When [Cr(C3H2O4)(H2O)4]^+ + C3H2O4^2- = [Cr(C3H2O4)2(H2O)2]^- + 2 H2O (aqueous) (ligand, in any protonation state: malonate) is calculated with r2SCAN-D4/SMD//B3LYP-D4 with 12 explicit outer waters (remark: the same calculation in ωB97M-V/SMD missed its lab check; the method's mean absolute error on like measurements is 2.9 log units), the log stability constant (log₁₀ K) at 25 °C is 5.3.
We ran binary-encounter-Bethe (BEB) theory on G0W0 levels//ωB97X-D3(BJ) on gaseous SnFBr2 (name: dibromofluorotin) (remark: not checked against measurements) and found that its Maxwellian EII rate coefficient at kT_e = 2 eV is 3.5e-16 m³/s, its Maxwellian EII rate coefficient at kT_e = 3 eV is 3e-15 m³/s, its Maxwellian EII rate coefficient at kT_e = 5 eV is 2e-14 m³/s and its Maxwellian EII rate coefficient at kT_e = 10 eV is 9.8e-14 m³/s.
When Cr on Ti's site in anatase TiO2 (space group I41/amd) (charge -1, spin 3/2, about D2d symmetry, nucleus: Cr with 6 O at 1.97 to 1.98 Å, part of the defect and with the most spin) is calculated with HSE06 (remark: not checked against measurements), the nuclear quadrupole coupling e²qQ/h of ⁵³Cr is 3.21 MHz and the asymmetry parameter of the electric-field-gradient (EFG) tensor is 0.00.
We ran HSE06-D3(BJ)//r2SCAN+rVV10 on the reaction Al(acnac)3* → Al(acnac)3(g) (acnac = 4-iminopent-2-en-2-olate) at the added Al atom (originally bonded to 5 F) on α-AlF3(01-12) decorated with a single added AlF3 unit (A = 1.92 nm² per surface cell) (remark: not checked against measurements; a state may be metastable; crowded by its periodic images) and found that its desorption energy (E_des) of the etch product is 4.17 eV.
When a F_i-Zn_Si pair in diamond cubic Si (space group Fd-3m, #227) (overall spin moment 1 μB when the defect charge is 0, 0 μB when it is -1) is calculated with r2SCAN (remark: this method missed its lab check), the acceptor ionization energy (-1/0) is 0.25 eV and the (-1/0) charge transition level below the CBM is 0.52 eV.
We ran PBEsol ΔSCF on HSE06 geometries on a Zr atom (bonded to 1 H at 1.83 Å and 4 O at 1.97 to 2.18 Å; bonded to the added H; 1.1 Å into the amorphous SiO2 from the SiO2/ZrO2 interface nearest the channel's upper face) at interstitial H (charge -1; 2.7 Å into the amorphous SiO2 from the SiO2/ZrO2 interface nearest the channel's upper face) in a stack of ZrO2/SiO2/Si(001) (remark: atoms' shifts narrowly missed their lab check; one small model of the interface; a final state kept from drawing electrons into an empty level; includes this model's interface dipole) and found that its Zr 3d CLS vs. mean BE inside defect-free a-ZrO2 is -0.17 eV, its initial-state part of ΔE_B(Zr 3d) w.r.t. the mean E_B of interior sites in amorphous ZrO2 with the defect absent is -0.47 eV and its core-hole screening part of the zirconium 3d XPS peak shift from the mean position inside the defect-free amorphous ZrO2 layer is 0.30 eV.
We ran rev-vdW-DF2 on the reaction Al(CH3)2Cl* → Al(CH3)2* + Cl* on Al-terminated Al3Ta(110) precovered with 8.6 Cl per nm² (1.4 nm² cell) (remark: this method missed its lab check on clean surfaces' barriers; the surface itself rearranges; an adsorbed state may be short-lived; the layer has a lower arrangement that the search missed; the layer rearranges into a higher form than its reference, and a lower one may exist; may include a further rebuilding of the surface; the reactant is unbound in this method, so this means little) and found that its activation energy (E_a) relative to the adsorbed reactant state is 1.00 eV.
When an O atom (neighbours Ga at 1.81 Å (which has 4 O), Ga at 1.85 Å (3 O), In at 2.24 Å (6 O); 3.26 Å from the defect) at an O vacancy (charge 0; the missing O was bonded to 1 In and 2 Ga; nearest metals Ga at 1.7 Å, Ga at 1.8 Å, In at 2.6 Å, In at 3.2 Å and Zn at 3.5 Å) in a-InGaZnO (In:Ga:Zn = 2:3:1) (broadened by 1 eV, energy scale aligned to the experimental peak of ZnO) is calculated with LAK with a full core hole on r2SCAN geometries (remark: such values missed their lab check; a learned potential made the glass), the E_onset (O K-edge, σ = 0.25 Mb) is 532.13 eV, the O K-edge absorption centroid position in the 528–548 eV window is 538.65 eV, the X-ray absorption peak energy E_p (O K edge, 1st of 2 peaks) is 534.1 eV and the hν at the 2nd of 2 O K-edge absorption maxima is 537.0 eV.
When a Zn atom (bonded to 4 O; 3.13 Å from the defect) at interstitial H (charge +1; as a hydroxyl; nearest metals Zn at 2.4 Å, Zn at 2.6 Å, Zn at 3.1 Å, Ga at 3.1 Å and Zn at 3.1 Å) in gallium zinc oxide (amorphous, 1 Ga per 5 Zn) is calculated with r2SCAN (remark: such values missed their lab check; a learned potential made the glass), the nuclear quadrupole coupling constant C_Q of ⁶⁷Zn is 22.8 MHz and the EFG tensor asymmetry is 0.79.
When Ca on Ga's site next to Cd on Ga's site in wurtzite GaN (space group P63mc) (charge -1, spin 1/2, about Cs symmetry, nucleus: N with 2 Ga at 1.90 Å, 1 Cd at 2.18 Å and 1 Ca at 2.24 Å, with the most spin) is calculated with r2SCAN on HSE06 geometries, the quadrupolar coupling constant C_Q for nitrogen-14 is 3.61 MHz and the ∫(ρ↑ − ρ↓) dV over the atom's Voronoi cell is 0.656 electrons.
When Cl on Se's site in free-standing monolayer WSe2 (2H) under 2% biaxial compression is calculated with rev-vdW-DF2 (remark: not checked against measurements), the neutral-state formation energy with gaseous Cl2 and solid selenium as the reference phases is 0.97 eV.
When the reaction PH3(g) → PH2* + H* (dissociative adsorption; PH2 goes to the Ga atom and H to the As atom) at two bonded surface atoms (bare Ga and bare As) on (2×2) reconstruction of clean GaAs(111)A (lateral cell area of 1.66 nm²) is calculated with ωB97M-V//r2SCAN+rVV10 (remark: not checked against measurements), the E_ads before reaction (negative = bound) is -0.47 eV and the reaction energy with the separated reactants as the zero of energy, to the product is -0.28 eV.
We ran HSE06 on an O vacancy with added N near the interface of amorphous SiO2 on amorphous InGaZnO4 (2.2 Å into the amorphous InGaZnO4 from interface 2) (remark: one site in one model; a metastable level; the glass itself may hold the carrier; the passivant doesn't stay bonded at the defect; the defect moves or rebonds away from this site; includes a wider rearrangement of the stack; an unsure charge correction; this method missed its lab check) and found that its ε(+4/+3) − E_VBM, a-InGaZnO4 is 1.92 eV.
We ran HSE06 on r2SCAN geometries on an O atom (bonded to 4 In; 3.20 Å from the defect) at interstitial H (charge -1; as a hydroxyl; nearest metals In at 2.5 Å, In at 2.6 Å, In at 2.8 Å, In at 2.8 Å and In at 3.0 Å) in amorphous In2O3 (a-In2O3) (remark: such values missed their lab check; a learned potential made the glass; it may ionize in a larger cell; metals trap two of the electrons, and in HSE06 such forms are almost never as stable as charge +1; includes a lasting rearrangement of the glass) and found that its ¹⁷O quadrupole coupling C_Q (eQV_zz/h) is -2.29 MHz.
When HNMe2 adsorbed on hydroxylated α-Al2O3(1-102), with 4.1 terminal OH and 4.1 bridging OH per nm² (non-dissociative adsorption, θ = 0.82 nm⁻²) is calculated with r2SCAN+rVV10, the shortest bond from adsorbate N to surface Al is 2.06 Å, the N-H(ads)···O hydrogen bond length (shortest, H···O) is 1.92 Å, the largest change in C-N bond length on adsorption is 0.036 Å and the largest change in N-H bond length on adsorption is 0.012 Å.
When a V_N-Li_Al pair in 2H-AlN (charge +2, spin 1/2, about Cs symmetry, nucleus: N with 3 Al at 1.88 to 1.90 Å and 1 Li at 2.20 Å, with the most spin) is calculated with PBEsol on HSE06 geometries, the isotropic part of the nitrogen-14 hyperfine tensor is 10.7 MHz, the dipolar hyperfine coupling T of ¹⁴N (A∥ = A_iso + 2T) is 22.1 MHz, the quadrupolar coupling constant C_Q for nitrogen-14 is 3.47 MHz and the ∫(ρ↑ − ρ↓) dV over the atom's Voronoi cell is 0.475 electrons.
When the reaction CHCCHCCHC* → CHCCHCCH* + C* on Rh(100) is calculated with optB88-vdW//rev-vdW-DF2 (remark: the same calculation in rev-vdW-DF2 missed its lab check; the barrier may be too low, as DFT didn't follow the whole path), the activation energy (E_a) relative to the adsorbed reactant state is 1.03 eV.
When the gas-phase proton-transfer reaction TiBr4 + CH3SH → Ti(CH3S)Br3 + HBr is calculated with transition-state theory with Eckart tunneling on ωB97M-V//ωB97X-D3(BJ) (remark: this method missed its lab check on rates), the log₁₀[k_∞(100 °C)/(cm³ molec⁻¹ s⁻¹)] is -25.3, the log₁₀[k_∞(200 °C)/(cm³ molec⁻¹ s⁻¹)] is -22.8, the log₁₀[k_∞(300 °C)/(cm³ molec⁻¹ s⁻¹)] is -21.2 and the log₁₀[k_∞(400 °C)/(cm³ molec⁻¹ s⁻¹)] is -20.0.
We ran DD-PBE0 on HSE06 geometries on an Y_Hf-F_O pair in HfZrO4 (space group Pc, #7) (polar orthorhombic phase, Hf and Zr in alternate (001) planes, charge -1, spin 1/2, on the O site with 1 Hf and 2 Zr at a mean 2.11 Å, about C1 symmetry, nucleus: Zr with 6 O at 2.11 to 2.39 Å and 1 F at 2.18 Å, with the most spin) (remark: not checked against measurements; this charge is never the stable one) and found that its ⁹¹Zr quadrupole coupling constant C_Q is 22.4 MHz.
We ran r2SCAN ΔSCF on r2SCAN+rVV10 geometries on a surface Ta atom (bonded to 5 N, and to F of the adsorbate; 0.7 Å below the adsorbate-free surface's top heavy atom) beside intact adsorbed CHF3 on adsorbate-free cubic-phase TaN(100) with structural distortion (at a coverage of 0.65/nm²) (remark: its lab check passed, but had no case like this; the thin slab distorts; the surface is metastable, as it has a lower form; the slab is probably too thin, so it may be 0.4 eV off) and found that its ΔE_B(Ta 4f7/2) relative to the substrate line is -0.10 eV, its initial-state contribution to the substrate-referenced tantalum 4f7/2 binding-energy shift is -0.22 eV and its relaxation contribution to the Ta 4f7/2 chemical shift with respect to the substrate peak is 0.12 eV.
We ran harmonic transition-state theory on r2SCAN+rVV10//rev-vdW-DF2 on the reaction MoH2(EtCp)2* → MoH(EtCp)2* + H* on Mo(110) (remark: the same calculation in rev-vdW-DF2 missed its lab check on barriers; an adsorbate's ring lies on the surface, and has nearly left its metal; it probably has a faster way to split) and found that its log10 of the rate constant of the forward reaction in s⁻¹ at 200 °C is 11.8, its log10 of the rate constant of the forward reaction in s⁻¹ at 300 °C is 12.1, its log10 of the rate constant of the forward reaction in s⁻¹ at 400 °C is 12.3 and its log10 of the reverse rate constant in s⁻¹ at 300 °C, per site at unit coverages is 9.5.
When the V_Ti–O complex in RuTi (space group Pm-3m, #221) (O with 1 Ru and 4 Ti neighbors, one Ru having left its site to become an antisite on the Ti sublattice, including vacancy formation, O and Ti chemical potentials from gaseous O2 and pure Ti) is calculated with r2SCAN+rVV10 on rescaled r2SCAN geometries (remark: not checked against measurements), the solution energy E_sol excluding zero-point energy is 1.04 eV and the zero-point-corrected dissolution energy (zero-point term from r²SCAN) is 1.08 eV.
When a Ga atom (bonded to 4 O at 1.82 to 1.93 Å) (the lower in coupling of 2 such) in a-InGaZnO (In:Ga:Zn = 1:2:1) (defect-free, melt-quenched sample 7) is calculated with LAK on r2SCAN geometries (remark: such values missed their lab check; a learned potential made the glass), the nuclear quadrupole coupling constant C_Q of ⁷¹Ga is -11.0 MHz.
When Cr at the coincidence interface of Cu(111) with bcc Ta(110) (one solute atom per 0.78 nm², with Ta strained 3.1% and -2.7% to fit a 14:10 surface-cell match at 10.2° rotation) is calculated with r2SCAN (remark: this method missed its lab check; an idealized interface, with no sites tried inside the Ta; the conductor would break within itself first), the Rice-Wang strengthening energy per solute atom (positive = strengthening, negative = embrittling), solute remaining on the Ta surface is 0.11 eV and the W_sep(segregated) − W_sep(clean), solute on the Ta free surface is 0.02 J/m2.